Relaxed structures from a DFT study of Pd on W's site at the ⟨100⟩ edge dislocation in W (Im-3m)

They can include metastable forms and reference structures, such as a clean host or a free molecule. Learned potentials proposed many of the starting structures, and made any amorphous part.

The defect in the dipole's cell (PdW587), relaxed in PBEsol with the first 382 atoms held:
588
Lattice="33.445 0 0 0.0809 31.2054 2.2307 0 0 8.9226" pbc="T T T"
W 2.45 0.112 2.232
W 15.821 0.064 2.232
W 5.795 0.27 2.232
W 12.425 0.322 2.232
W 9.115 0.389 2.233
W 17.658 2.068 2.232
W 0.664 2.185 2.232
W 3.999 2.333 2.232
W 14.274 2.309 2.232
W 7.396 2.539 2.232
W 10.779 2.627 2.232
W 22.636 4.068 2.231
W 25.859 4.076 2.231
W 19.402 4.161 2.232
W 29.096 4.163 2.231
W 16.137 4.323 2.232
W 32.348 4.284 2.231
W 2.171 4.414 2.232
W 12.809 4.541 2.233
W 5.481 4.56 2.232
W 8.957 4.834 2.232
W 21.084 6.326 2.231
W 24.266 6.288 2.231
W 27.449 6.329 2.231
W 17.896 6.437 2.232
W 30.641 6.422 2.231
W 0.392 6.541 2.232
W 14.69 6.59 2.232
W 3.595 6.667 2.232
W 11.393 6.681 2.233
W 6.807 6.814 2.232
W 22.718 8.534 2.231
W 25.854 8.534 2.232
W 19.59 8.608 2.232
W 28.993 8.598 2.231
W 16.487 8.743 2.232
W 32.126 8.707 2.232
W 1.792 8.837 2.232
W 13.454 8.913 2.232
W 4.85 8.987 2.232
W 7.802 9.185 2.233
W 10.563 9.183 2.232
W 21.205 10.814 2.231
W 24.3 10.77 2.231
W 27.401 10.803 2.231
W 18.135 10.932 2.232
W 30.495 10.9 2.231
W 0.12 11.032 2.232
W 15.109 11.109 2.232
W 3.159 11.185 2.232
W 12.132 11.34 2.232
W 6.156 11.366 2.233
W 9.147 11.52 2.232
W 22.769 13.034 2.231
W 25.846 13.027 2.231
W 19.71 13.134 2.232
W 28.918 13.105 2.231
W 31.969 13.237 2.232
W 16.683 13.304 2.232
W 1.557 13.392 2.232
W 13.679 13.516 2.232
W 4.576 13.559 2.232
W 7.603 13.698 2.233
W 10.657 13.694 2.232
W 18.22 15.505 2.232
W 33.437 15.603 2.232
W 15.21 15.702 2.232
W 3.022 15.76 2.233
W 6.063 15.893 2.233
W 9.124 15.944 2.233
W 12.184 15.875 2.233
W 1.46 17.969 2.232
W 4.512 18.101 2.233
W 13.72 18.072 2.232
W 7.584 18.179 2.233
W 10.661 18.172 2.233
W 2.935 20.306 2.233
W 6.028 20.403 2.233
W 9.13 20.437 2.233
W 12.224 20.392 2.233
W 4.436 22.608 2.233
W 13.839 22.598 2.232
W 7.576 22.673 2.232
W 10.712 22.672 2.233
W 2.789 24.784 2.233
W 5.981 24.877 2.233
W 9.164 24.918 2.233
W 12.345 24.88 2.233
W 4.334 27.044 2.233
W 14.027 27.045 2.232
W 7.571 27.131 2.233
W 10.794 27.138 2.233
W 2.628 29.161 2.232
W 5.926 29.295 2.233
W 12.462 29.318 2.232
W 9.198 29.371 2.233
W 0.782 0.036 4.463
W 4.119 0.189 4.463
W 14.101 0.205 4.463
W 7.46 0.346 4.463
W 10.766 0.388 4.463
W 32.454 2.115 4.462
W 15.971 2.182 4.463
W 2.324 2.257 4.463
W 5.684 2.424 4.463
W 12.457 2.529 4.462
W 9.075 2.605 4.463
W 21.022 4.102 4.462
W 27.475 4.113 4.462
W 17.77 4.238 4.462
W 30.719 4.221 4.462
W 0.532 4.348 4.462
W 14.488 4.428 4.463
W 3.808 4.481 4.462
W 7.179 4.674 4.463
W 10.594 4.912 4.462
W 22.674 6.297 4.462
W 25.855 6.3 4.462
W 19.489 6.374 4.462
W 29.042 6.37 4.462
W 16.29 6.512 4.463
W 32.237 6.48 4.462
W 1.988 6.603 4.462
W 5.187 6.731 4.463
W 13.061 6.655 4.463
W 8.479 6.904 4.462
W 24.284 8.525 4.462
W 21.151 8.563 4.462
W 27.423 8.559 4.462
W 30.56 8.65 4.462
W 18.032 8.67 4.462
W 0.24 8.77 4.463
W 14.951 8.826 4.463
W 3.329 8.908 4.463
W 11.968 9.009 4.462
W 6.335 9.067 4.464
W 9.197 9.36 4.463
W 22.75 10.782 4.462
W 25.85 10.777 4.462
W 28.95 10.845 4.462
W 19.666 10.865 4.462
W 16.614 11.014 4.463
W 32.033 10.962 4.462
W 1.644 11.107 4.463
W 13.614 11.212 4.463
W 4.661 11.273 4.463
W 7.637 11.475 4.463
W 10.658 11.481 4.463
W 24.307 13.019 4.462
W 21.236 13.073 4.462
W 27.384 13.057 4.462
W 18.192 13.211 4.462
W 30.446 13.166 4.462
W 0.043 13.313 4.463
W 15.179 13.408 4.463
W 3.068 13.475 4.463
W 6.085 13.639 4.463
W 12.176 13.619 4.463
W 9.13 13.722 4.463
W 31.923 15.524 4.463
W 16.715 15.603 4.463
W 1.507 15.683 4.463
W 4.54 15.831 4.463
W 13.7 15.797 4.463
W 7.59 15.933 4.464
W 10.656 15.926 4.463
W 2.984 18.04 4.463
W 15.238 17.995 4.463
W 12.194 18.133 4.463
W 6.046 18.15 4.464
W 9.123 18.187 4.464
W 13.764 20.341 4.463
W 4.48 20.361 4.463
W 7.579 20.429 4.463
W 10.68 20.424 4.464
W 2.869 22.557 4.463
W 6.007 22.647 4.463
W 12.279 22.643 4.463
W 9.146 22.681 4.463
W 4.387 24.836 4.464
W 13.94 24.833 4.463
W 7.574 24.906 4.463
W 10.756 24.91 4.463
W 2.711 26.986 4.463
W 5.955 27.093 4.463
W 9.185 27.148 4.463
W 12.408 27.104 4.463
W 4.28 29.231 4.463
W 14.113 29.237 4.463
W 7.566 29.345 4.463
W 10.829 29.363 4.463
W 2.45 0.112 6.693
W 15.821 0.064 6.694
W 5.795 0.27 6.694
W 12.425 0.322 6.694
W 9.115 0.389 6.694
W 17.658 2.068 6.693
W 0.664 2.185 6.693
W 3.999 2.333 6.693
W 14.274 2.309 6.694
W 7.396 2.539 6.694
W 10.779 2.627 6.694
W 22.636 4.068 6.693
W 25.859 4.076 6.693
W 19.402 4.161 6.693
W 29.096 4.163 6.693
W 16.137 4.323 6.693
W 32.348 4.284 6.693
W 2.171 4.414 6.693
W 12.809 4.541 6.694
W 5.481 4.56 6.694
W 8.957 4.834 6.694
W 21.084 6.326 6.693
W 24.266 6.288 6.693
W 27.449 6.329 6.693
W 17.896 6.437 6.693
W 30.641 6.422 6.693
W 0.392 6.541 6.693
W 14.69 6.59 6.693
W 3.595 6.667 6.693
W 11.393 6.681 6.694
W 6.807 6.814 6.693
W 22.718 8.534 6.693
W 25.854 8.534 6.693
W 19.59 8.608 6.693
W 28.993 8.598 6.693
W 16.487 8.743 6.693
W 32.126 8.707 6.693
W 1.792 8.837 6.693
W 13.454 8.913 6.693
W 4.85 8.987 6.694
W 7.802 9.185 6.694
W 10.563 9.183 6.694
W 21.205 10.814 6.693
W 24.3 10.77 6.692
W 27.401 10.803 6.693
W 18.135 10.932 6.693
W 30.495 10.9 6.693
W 0.12 11.032 6.693
W 15.109 11.109 6.693
W 3.159 11.185 6.693
W 12.132 11.34 6.693
W 6.156 11.366 6.694
W 9.147 11.52 6.694
W 22.769 13.034 6.693
W 25.846 13.027 6.693
W 19.71 13.134 6.693
W 28.918 13.105 6.693
W 31.969 13.237 6.693
W 16.683 13.304 6.693
W 1.557 13.392 6.693
W 13.679 13.516 6.694
W 4.576 13.559 6.694
W 7.603 13.698 6.694
W 10.657 13.694 6.694
W 18.22 15.505 6.693
W 33.437 15.603 6.694
W 15.21 15.702 6.693
W 3.022 15.76 6.694
W 6.063 15.893 6.694
W 9.124 15.944 6.694
W 12.184 15.875 6.694
W 1.46 17.969 6.694
W 4.512 18.101 6.694
W 13.72 18.072 6.694
W 7.584 18.179 6.694
W 10.661 18.172 6.694
W 2.935 20.306 6.694
W 6.028 20.403 6.694
W 9.13 20.437 6.694
W 12.224 20.392 6.694
W 4.436 22.608 6.694
W 13.839 22.598 6.694
W 7.576 22.673 6.694
W 10.712 22.672 6.694
W 2.789 24.784 6.694
W 5.981 24.877 6.694
W 9.164 24.918 6.694
W 12.345 24.88 6.694
W 4.334 27.044 6.694
W 14.027 27.045 6.694
W 7.571 27.131 6.694
W 10.794 27.138 6.694
W 2.628 29.161 6.694
W 5.926 29.295 6.694
W 12.462 29.318 6.694
W 9.198 29.371 6.694
W 0.782 0.036 8.924
W 4.119 0.189 8.924
W 14.101 0.205 8.925
W 7.46 0.346 8.925
W 10.766 0.388 8.925
W 32.454 2.115 8.924
W 15.971 2.182 8.924
W 2.324 2.257 8.924
W 5.684 2.424 8.925
W 12.457 2.529 8.924
W 9.075 2.605 8.925
W 21.022 4.102 8.924
W 27.475 4.113 8.924
W 17.77 4.238 8.924
W 30.719 4.221 8.924
W 0.532 4.348 8.924
W 14.488 4.428 8.925
W 3.808 4.481 8.924
W 7.179 4.674 8.924
W 10.594 4.912 8.924
W 22.674 6.297 8.924
W 25.855 6.3 8.924
W 19.489 6.374 8.924
W 29.042 6.37 8.923
W 16.29 6.512 8.924
W 32.237 6.48 8.924
W 1.988 6.603 8.924
W 5.187 6.731 8.925
W 13.061 6.655 8.925
W 8.479 6.904 8.924
W 24.284 8.525 8.924
W 21.151 8.563 8.924
W 27.423 8.559 8.924
W 30.56 8.65 8.924
W 18.032 8.67 8.924
W 0.24 8.77 8.924
W 14.951 8.826 8.924
W 3.329 8.908 8.924
W 11.968 9.009 8.924
W 6.335 9.067 8.925
W 9.196 9.36 8.925
W 22.75 10.782 8.924
W 25.85 10.777 8.924
W 28.95 10.845 8.924
W 19.666 10.865 8.924
W 16.614 11.014 8.925
W 32.033 10.962 8.924
W 1.644 11.107 8.925
W 13.614 11.212 8.924
W 4.661 11.273 8.925
W 7.637 11.475 8.925
W 10.658 11.481 8.925
W 24.307 13.019 8.924
W 21.236 13.073 8.924
W 27.384 13.057 8.924
W 18.192 13.211 8.924
W 30.446 13.166 8.924
W 0.043 13.313 8.925
W 15.179 13.408 8.924
W 3.068 13.475 8.924
W 6.085 13.639 8.925
W 12.176 13.619 8.925
W 9.13 13.722 8.925
W 31.923 15.524 8.924
W 16.715 15.603 8.924
W 1.507 15.683 8.924
W 4.54 15.831 8.924
W 13.7 15.797 8.924
W 7.59 15.933 8.924
W 10.656 15.926 8.924
W 2.984 18.04 8.924
W 15.238 17.995 8.924
W 12.194 18.133 8.924
W 6.046 18.15 8.924
W 9.123 18.187 8.924
W 13.764 20.341 8.924
W 4.48 20.361 8.924
W 7.579 20.429 8.924
W 10.68 20.424 8.924
W 2.869 22.557 8.924
W 6.007 22.647 8.924
W 12.279 22.643 8.924
W 9.146 22.681 8.924
W 4.387 24.836 8.924
W 13.94 24.833 8.924
W 7.574 24.906 8.924
W 10.756 24.91 8.924
W 2.711 26.986 8.924
W 5.955 27.093 8.924
W 9.185 27.148 8.924
W 12.408 27.104 8.924
W 4.28 29.231 8.924
W 14.113 29.237 8.924
W 7.566 29.345 8.924
W 10.829 29.363 8.924
W 24.235 1.836 2.231
W 20.968 1.9 2.231
W 27.502 1.905 2.231
W 30.797 2.041 2.232
W 21.248 15.334 2.23
W 24.306 15.264 2.23
W 27.367 15.314 2.23
W 30.408 15.446 2.232
W 22.778 17.521 2.228
W 25.828 17.512 2.229
W 28.855 17.645 2.229
W 19.755 17.69 2.23
W 31.874 17.813 2.232
W 16.748 17.902 2.232
W 24.293 19.702 2.221
W 27.283 19.831 2.234
W 21.304 19.856 2.228
W 30.276 20.017 2.231
W 18.323 20.093 2.231
W 33.311 20.175 2.232
W 15.295 20.274 2.232
W 22.885 21.995 2.224
W 28.59 22.216 2.232
W 19.985 22.28 2.233
W 31.64 22.369 2.233
W 1.304 22.5 2.233
W 16.945 22.461 2.232
W 26.59 24.401 2.203
W 22.025 24.455 2.224
W 29.835 24.536 2.234
W 18.744 24.611 2.234
W 33.036 24.666 2.234
W 15.537 24.769 2.232
W 24.313 26.347 2.188
W 20.65 26.647 2.242
W 27.942 26.623 2.23
W 31.255 26.789 2.233
W 1.081 26.923 2.232
W 17.305 26.881 2.233
W 22.62 28.621 2.24
W 25.992 28.628 2.221
W 19.171 28.9 2.234
W 29.416 28.86 2.232
W 32.758 29.02 2.231
W 15.776 29.136 2.232
W 24.31 30.813 2.232
W 20.994 30.914 2.236
W 27.621 30.917 2.231
W 17.606 31.143 2.233
W 30.971 31.09 2.232
W 25.663 21.998 2.251
W 22.605 1.85 4.463
W 25.865 1.853 4.462
W 19.315 1.977 4.461
W 29.144 1.968 4.462
W 24.248 4.06 4.462
W 22.774 15.282 4.462
W 25.839 15.273 4.462
W 19.731 15.409 4.462
W 28.89 15.373 4.462
W 24.302 17.489 4.462
W 21.257 17.584 4.462
W 27.347 17.562 4.462
W 30.364 17.729 4.462
W 18.252 17.797 4.462
W 33.388 17.894 4.462
W 22.783 19.719 4.462
W 25.798 19.723 4.462
W 28.774 19.928 4.462
W 19.822 19.986 4.462
W 31.788 20.1 4.462
W 1.397 20.244 4.463
W 16.817 20.191 4.462
W 24.238 21.856 4.462
W 27.096 22.128 4.462
W 21.473 22.17 4.463
W 30.098 22.297 4.462
W 18.481 22.373 4.462
W 33.189 22.437 4.463
W 15.398 22.537 4.463
W 24.908 24.33 4.464
W 20.369 24.518 4.462
W 28.201 24.468 4.462
W 31.432 24.603 4.463
W 1.189 24.728 4.463
W 17.144 24.694 4.463
W 22.676 26.376 4.463
W 26.208 26.531 4.462
W 29.602 26.715 4.462
W 18.972 26.773 4.462
W 32.892 26.858 4.463
W 15.665 26.968 4.463
W 24.321 28.58 4.462
W 20.939 28.719 4.463
W 27.726 28.764 4.462
W 31.094 28.944 4.462
W 17.466 29.022 4.462
W 0.972 29.091 4.463
W 22.658 30.839 4.462
W 25.961 30.844 4.462
W 19.318 31.015 4.462
W 29.298 31.006 4.462
W 32.641 31.168 4.462
W 24.236 1.835 6.692
W 20.968 1.901 6.693
W 27.501 1.904 6.693
W 30.796 2.039 6.693
W 21.248 15.334 6.694
W 24.306 15.264 6.694
W 27.367 15.314 6.694
W 30.408 15.446 6.693
W 22.778 17.521 6.696
W 25.828 17.512 6.695
W 28.855 17.644 6.695
W 19.754 17.69 6.695
W 31.874 17.813 6.693
W 16.748 17.902 6.693
W 24.294 19.702 6.703
W 27.283 19.832 6.69
W 21.304 19.856 6.696
W 30.276 20.017 6.694
W 18.323 20.093 6.693
W 33.311 20.175 6.693
W 15.295 20.274 6.693
W 22.884 21.993 6.701
W 25.663 21.999 6.672
W 28.59 22.216 6.692
W 19.985 22.28 6.692
W 31.64 22.368 6.693
W 1.304 22.5 6.693
W 16.945 22.461 6.693
W 26.591 24.402 6.723
W 22.027 24.455 6.7
W 29.835 24.536 6.691
W 18.744 24.611 6.691
W 33.036 24.666 6.692
W 15.537 24.77 6.693
W 24.312 26.348 6.736
W 20.651 26.647 6.682
W 27.942 26.623 6.695
W 31.255 26.79 6.692
W 1.081 26.923 6.693
W 17.305 26.881 6.692
W 22.62 28.621 6.685
W 25.993 28.629 6.703
W 19.17 28.9 6.691
W 29.416 28.86 6.693
W 32.759 29.02 6.694
W 15.776 29.136 6.693
W 24.31 30.813 6.692
W 20.994 30.914 6.688
W 27.621 30.917 6.693
W 17.606 31.143 6.692
W 30.97 31.089 6.693
W 22.605 1.85 8.923
W 25.865 1.853 8.923
W 19.315 1.977 8.925
W 29.144 1.968 8.923
W 24.248 4.06 8.923
W 22.775 15.286 8.924
W 25.839 15.277 8.923
W 19.732 15.412 8.924
W 28.89 15.374 8.923
W 24.303 17.497 8.923
W 21.264 17.599 8.923
W 27.343 17.573 8.923
W 30.364 17.73 8.924
W 18.252 17.798 8.924
W 33.388 17.894 8.924
W 22.806 19.78 8.924
W 25.783 19.766 8.923
W 28.772 19.932 8.923
W 19.821 19.986 8.924
W 31.788 20.099 8.924
W 1.397 20.244 8.924
W 16.816 20.192 8.924
W 24.296 22.088 8.923
W 27.11 22.126 8.923
W 21.476 22.165 8.924
W 30.11 22.292 8.924
W 18.481 22.373 8.924
W 33.192 22.437 8.924
W 15.398 22.537 8.924
W 20.347 24.507 8.924
W 28.263 24.457 8.924
Pd 24.309 24.632 8.923
W 31.441 24.6 8.924
W 1.193 24.727 8.924
W 17.143 24.694 8.924
W 22.375 26.488 8.925
W 26.264 26.464 8.924
W 29.617 26.717 8.924
W 18.975 26.775 8.924
W 32.894 26.857 8.924
W 15.666 26.968 8.924
W 24.301 28.572 8.924
W 20.889 28.766 8.923
W 27.721 28.754 8.923
W 31.095 28.947 8.924
W 17.467 29.024 8.924
W 0.972 29.091 8.924
W 22.659 30.837 8.923
W 25.959 30.84 8.923
W 19.309 31.026 8.924
W 29.294 31.004 8.924
W 32.64 31.168 8.924
